At the RPBE ΔSCF on r²SCAN+rVV10 geometries level, a surface Ni atom (bonded to 4 Si, and to C of the adsorbate; 0.3 Å above the adsorbate-free surface's top heavy atom) beside reacted Cr(CO)6 (split into C5CrO5 (on Ni and Si) and CO (on Ni)) on clean (010) face of orthorhombic NiSi (Pnma, shortest axis b) (adsorption density 0.89 nm⁻²) (remark: its lab check passed, but had no case like this; the thin slab distorts; the surface is metastable, as it has a lower form; its calibration, in a metal, may not carry over; other products may be lower) shows a binding energy of the Ni 2p3/2 photoemission line (zero at the Fermi level, calibrated using one measured line) of 853.29 eV.

According to r²SCAN + Boltzmann transport with electron-phonon scattering, Ag$_{2}$LiGe (Fm$\bar{3}$m) (remark: this method missed its lab check on Hall coefficients for a constant mean free path; the phonons aren't converged) has an ordinary Hall effect (OHE) coefficient at 295 K (weak field, negative for electrons) of 1.19 ×10⁻¹⁰ m³/C and a phonon-limited Hall mobility μ$_{H}$ at 295 K of 9.0 cm2/V·s.

According to DFT-HSE06, O-site vacancy in a low-density amorphous InGaZnO$_{4}$ model (5.24 g/cm³) (168-atom model no. 5) (remark: a learned potential made the glass; not checked against measurements; corrected for the glass's own relaxation) has a long-range E$_{m}$ from the lowest-energy site in the +2 charge state of 2.09 eV.

At the ωB97X-D3(BJ) level, gaseous Rh(SiH3)(CO)⁻ (doublet, anion of: carbonyl(silyl)rhodium) shows a zero-point vibrational energy (ZPVE) of 0.827 eV and a highest ν$_{harm}$ of 2060 1/cm.

At the RPBE on rescaled r²SCAN geometries level, TaP (I4$_{1}$md) shows a bulk N(E$_{F}$) of 0.0364 states/(eV atom).

At the r²SCAN with HSE06 band edges level, a $\mathrm{Mg_{i}}$ center in AlN (Δμ$_{i}$ = 0 for all elements, relative to the elemental phases) (remark: a lower state may be missing; not checked against measurements) shows a ΔH$_{f}$ (E$_{F}$ = E$_{VBM}$ + E$_{g}$/2) of 4.57 eV and a favored charge state for the Fermi level at the gap center of 2 e.

At the RPBE level, stepped Cu(100) with a single Cu adatom and a close-packed step having Ru at every second edge position (remark: the same calculation in r2SCAN+rVV10 missed its lab check on metal adatoms; the added element's arrangement is assumed) shows an adatom adsorption energy at the lower step edge, referenced to the isolated atom (negative if bound) of -2.922 eV.

According to transition-state theory on r²SCAN+rVV10, the reaction Si-CH3 + HF → Si-F + CH4 of one molecule with one Si-CH3 bond in OSG network (SiCOH) of composition Si$_{30}$C$_{10}$O$_{55}$H$_{30}$ with a third as many CH3 groups as silicon atoms (for one 1.83 Å Si–C bond selected for low transition-state energy, attacked Si coordinated by 3 O and 1 C, leaving C by 3 H and 1 Si, at 109°, 111° and 113° to the breaking bond) (remark: not checked against measurements; the glass is a bond-switching model; no tunnelling or back reaction) has a log10 of the pre-exponential factor in s⁻¹ at 900 °C, including the zero-point contribution of 12.6.

At the HSE06-D3(BJ)//r²SCAN+rVV10 level, the etch step (*Si)2SiBr2 + Br(g) → (*Si)SiBr3 + *Si• (Br• breaking the Si-Si back bond; once the site has reacted with 1 Br2) on Si(100)-(2×1):Br with one Br on each dimer atom (1.18 nm² supercell) (remark: this method missed its lab check on barriers; a barrierless path may exist; a lower path may exist; includes the strain of a crowded layer; one ligand starts as a bridge to another atom; other bonds change too; semilocal DFT tends to lower or remove radicals' barriers; the saddle covers only part of the step) shows a transition-state energy relative to the final state, E$_{TS}$ − E$_{FS}$ of 0.92 eV.

At the r²SCAN with HSE06 band edges level, a $\mathrm{Re_{Al}}$ center in alpha-Al$_{2}$O$_{3}$ (R$\bar{3}$c) (under the most favourable growth conditions for the dopant, Δμ_Re = 0 eV and Δμ_Al = -4.57 eV relative to the elemental phases) (remark: an unsure finite-size correction; not checked against measurements) shows a defect formation energy at the valence band maximum (q = +4) of -5.45 eV and a defect formation energy at the valence band maximum (q = +3) of -4.72 eV.

According to rev-vdW-DF2, substitutional Cl at the Ta site 0.8 Å below the Si-terminated TaSi$_{2}$(10$\bar{1}$2) surface (Cl moves off-site on relaxation) (remark: metastable, as the impurity lies over 1 eV lower away from the site) has a Cl height above the topmost atoms of the clean surface of 0.25 Å, a distance of Cl from the ideal lattice position of 1.68 Å, a distance between Cl and the closest Si atom of 2.20 Å, a Bader charge of the chlorine atom of -0.71 e and a largest atomic displacement in the host lattice of 1.10 Å.

According to r²SCAN+rVV10, w-Al$_{0.67}$Sc$_{0.33}$N with Ca at 12.5% of the metal sites and charge-balancing vacancies at 4.17% of the N sites (no applied stress, one quasirandom Al$_{26}$Sc$_{16}$Ca$_{6}$N$_{46}$ supercell, single-domain homogeneous reversal by way of the h-BN-type structure) (remark: this method missed its lab check; real films switch at far lower fields) has an intrinsic coercive field for forward switching, from the steepest slope of the energy path of 8.5 MV/cm and an E$_{c}$,int from the path's maximum slope, backward direction of 5.2 MV/cm.

According to rev-vdW-DF2, Mg on Mo's site in free-standing monolayer 2H-MoS2 (remark: such values missed their lab check) has an E(-/2-) - E$_{VBM}$ of 1.86 eV, an E$_{CBM}$ - E(-/2-) of -0.13 eV and a (-1/-2) charge transition level relative to the vacuum level of -4.30 eV.

At the HISS level, Si on Zr's site in monoclinic ZrO2 (P21/c) (net spin 1 μB at charge -1 and 0 μB at charge -2) (remark: a lower electronic state was found; such values missed their lab check) shows an E$_{abs}$ for electron photoemission to the conduction band from q = -2 (vertical) of 1.79 eV.

According to CCSD(T) with measured sublimation enthalpies, the reaction Ru(dmpd)2(g) + 14 O2(g) → Ru(s) + 14 CO2(g) + 11 H2(g) (dmpd: 2,4-dimethylpentadienyl) has a reaction enthalpy ΔH at T = 298 K of -58.76 eV.

At the PBEsol on r²SCAN+rVV10 geometries level, ferroelectric orthorhombic (Pca2_1) HfO$_{2}$(001) sandwiched between RhAl(110) electrodes under short-circuit conditions (film: 8 cation layers, single domain, electrodes: CsCl-type RhAl strained to film, interfaces: abrupt, polarization reference: cubic fluorite) (remark: the same calculation in HSE06 missed its lab check) shows an electron barrier Φ$_{e}$ at the interface with negative bound polarization charge of 1.77 eV, an electron barrier Φ$_{e}$ at the interface with positive bound polarization charge of 2.12 eV, a Φ$_{p}$ (P pointing away from the interface) of 2.65 eV and a hole Schottky barrier height with polarization pointing toward the interface of 2.30 eV.

At the transition-state theory on r²SCAN+rVV10 level, the reaction SiH3CH3(g) → SiH2CH3* + H* (dissociative adsorption) at the two atoms of one dimer (bare Si and bare Si) on clean 2×1 surface of pseudomorphic Si$_{0.5}$Ge$_{0.5}$(001) with the Si in-plane lattice parameter (in-plane strain −2.0%) (2.36 nm² supercell) (remark: this method missed its lab check on barriers; one random arrangement of the alloy) shows a log rate (base 10, s⁻¹ per free site) with the gas at 1 Torr as the initial state, at 400 °C of 2.8, a log rate (base 10, s⁻¹ per free site) with the gas at 1 Torr as the initial state, at 600 °C of 2.6, a log rate (base 10, s⁻¹ per free site) with the gas at 1 Torr as the initial state, at 800 °C of 2.5, a log rate (base 10, s⁻¹ per free site) with the gas at 1 Torr as the initial state, at 1000 °C of 2.5, a log10 of the surface reaction rate constant in s⁻¹, starting from the adsorbed state, at 400 °C of 9.8 and a log10 of the surface reaction rate constant in s⁻¹, starting from the adsorbed state, at 600 °C of 10.3.

According to r²SCAN+rVV10 with HSE06 band edges + a polaron self-interaction correction, a $\mathrm{F_{Se}}$ center in cristobalite-like GeSe$_{2}$ (I$\bar{4}$2d) (under the most favourable growth conditions for the dopant, Δμ_F = -3.32 eV and Δμ_Se = -0.42 eV relative to the elemental phases) (remark: not checked against measurements) has a defect formation energy at the valence band maximum (q = 0) of 1.15 eV and a ΔH$_{f}$ (E$_{F}$ = E$_{VBM}$ + E$_{g}$/2) of 1.15 eV.

According to DFT-HSE06, a $\mathrm{Ru_{Hf}}$ center in monoclinic HfO$_{2}$ (P2$_{1}$/c) has a nearest-neighbour distance d$_{NN}$ of Ru (neighbour: O), charge +2 of 1.86 Å, a Ru off-site displacement, q = +2 of 0.03 Å, a nearest-neighbour distance d$_{NN}$ of Ru (neighbour: O), charge +1 of 1.86 Å, a Ru off-site displacement, q = +1 of 0.24 Å, a nearest-neighbour distance d$_{NN}$ of Ru (neighbour: O), charge 0 of 1.93 Å and a Ru off-site displacement, q = 0 of 0.22 Å.

According to HSE06-D3(BJ)//r²SCAN+rVV10, the reaction [C4H10O3P]* + Ru(chd)(CO)3 → [C4H10O3P]Ru(chd)(CO)2* + CO (Ru(chd)(CO)3 = tricarbonyl(1,3-cyclohexadiene)ruthenium) at a full inhibitor layer of butylphosphonic acid (bound by BuPO3H2 + OH* → PC4H10O3* + H2O; 3.4 per nm²), less one molecule per cell, on amorphous SiO$_{2}$ with 4.1 OH per 100 Å² of surface (surface cell area 1.45 nm²) (remark: not checked against measurements; one patch of a glass that a learned potential made; the slab has a lower form) has a ΔE$_{rxn}$ (separated reactants → adsorbed products) of 0.49 eV and a ΔE, separated reactants → separated products of 0.71 eV.

According to transition-state theory with Eckart tunneling on PBE0-D3(BJ)//ωB97X-D3(BJ), the gas-phase oxidative addition Rh(acac) + H2 → RhH2(acac) (acac: acetylacetonate) (remark: the same calculation in ωB97M-V missed its lab check on rates; in ωB97M-V at 300 °C it's limited by collisions, so only an upper bound; a ground state's spin is unsure; a lower saddle may exist; needs a change of spin, so may be far slower; overstated, as the saddle lies below the reactants; may be far slower at low pressure) has a log10 k (k in cm³ molecule⁻¹ s⁻¹, 100 °C, singlet path, high-pressure limit) of -8.8, a log10 k (k in cm³ molecule⁻¹ s⁻¹, 200 °C, singlet path, high-pressure limit) of -8.8, a log10 k (k in cm³ molecule⁻¹ s⁻¹, 300 °C, singlet path, high-pressure limit) of -8.7 and a log10 k (k in cm³ molecule⁻¹ s⁻¹, 400 °C, singlet path, high-pressure limit) of -8.7.

At the optB88-vdW//rev-vdW-DF2 level, the reaction H2O* + O* → 2 OH* on Ru/Si-terminated CsCl-type RuSi(110) (remark: the same calculation in rev-vdW-DF2 missed its lab check) shows an energy barrier measured from the isolated adsorbed reactants of 0.27 eV.

According to a collision-limit estimate on PBE0-D3(BJ), the gas-phase reaction GaCp3 → GaCp2 + Cp (remark: not checked against measurements; a species has a lower, rearranged form) has a log10 of the upper-bound first-order rate constant (s⁻¹) in the high-pressure limit at 200 °C of -5.9, a log10 of the upper-bound first-order rate constant (s⁻¹) in the high-pressure limit at 300 °C of -1.2 and a log10 of the upper-bound first-order rate constant (s⁻¹) in the high-pressure limit at 400 °C of 2.1.

According to DFT-PBEsol, polar orthorhombic (space group No. 29) Hf$_{0.5}$Zr$_{0.5}$O$_{2}$ co-substituted with La (6.25% of cation sites) and Sc (6.25% of cation sites) plus compensating O-site vacancies (3.12% of O sites) (zero pressure, single Hf$_{14}$Zr$_{14}$La$_{2}$Sc$_{2}$O$_{62}$ SQS realization, lowest switching path found with all atoms free to move independently, 32 f.u.) (remark: not checked against measurements; the polar phase is strongly distorted) has a polarization switching barrier of 77.0 meV per formula unit.

According to ωB97M-V//ωB97X-D3(BJ), gaseous SnH2(NMe3) (name: dihydrido(trimethylamine)tin) has a ΔE$_{relax}$ (cation, neutral geometry → cation geometry) of -0.50 eV.

At the r²SCAN-D4//ωB97X-D3(BJ) level, the gas-phase dissociation Cu(NH2)(acac) → Cu(NH2) + acac (acac: acetylacetonato) (remark: not checked against measurements) shows a BDE(0 K) of 3.64 eV.

At the ωB97X-D3(BJ) level, the product complex of the gas-phase ligand exchange Pt(acac)2 + AlH(CH3)2 → PtH(acac) + Al(acac)(CH3)2 (singlet; acac: acetylacetonate) shows a relative entropy at 298 K and 1 bar (vs. separated reactants) of -165.1 J/(mol K) and a Σq_Hirshfeld (atoms of reactant 1) of 0.00 e.

According to rev-vdW-DF2, atomic H adsorbed on Mo(110) precovered with 1.7 C6H6 per nm² (1.75 nm² cell) has a Bader net charge Q$_{ads}$ of -0.47 e, an adsorption-induced work function change of 0.04 eV and a highest adsorbate normal-mode frequency (harmonic approximation) of 1148 1/cm.

According to DFT-r2SCAN, an O atom (bonded to 4 In; 3.44 Å from the defect) at interstitial H (charge -1; as a hydroxyl; nearest metals Zn at 2.5 Å, In at 2.6 Å, In at 2.7 Å, In at 3.4 Å and In at 3.6 Å) in amorphous oxide with a metal composition of In:Ga:Zn = 10:1:1 (remark: such values missed their lab check; a learned potential made the glass; it may ionize in a larger cell; metals trap two of the electrons, and in HSE06 such forms are almost never as stable as charge +1; includes a lasting rearrangement of the glass) has an oxygen-17 quadrupolar coupling C_Q of -1.29 MHz and an EFG asymmetry parameter η of 0.60.

According to TASK, the Si3≡Si• center near the Si(001)/nitrided SiO$_{2}$ interface (z = 1.4 Å into Si, with z = 0 at interface 1) (remark: one site in one model; one charge is only metastable; the same calculation in HSE06 failed its lab check) has a thermodynamic charge-state transition energy (+1/0) from the top of the silicon valence band of -0.47 eV.

At the r²SCAN+rVV10//rev-vdW-DF2 level, the reaction SiH3SiH2* → SiH3* + SiH2* on Si-terminated C54-TiSi2(111) (remark: not checked against measurements) shows a reaction energy with each species adsorbed separately of -0.23 eV.

According to r²SCAN+rVV10, antipolar orthorhombic (Pbca) ZrO2 with Si on 6.25% of the cation sites (clamped to the polar phase's (001) plane at -3% biaxial strain, in its own lowest orientation, one quasi-random Zr30Si2O64 cell) (remark: not checked against measurements) has a computed E$_{g}$ (counting any defect levels) of 3.99 eV.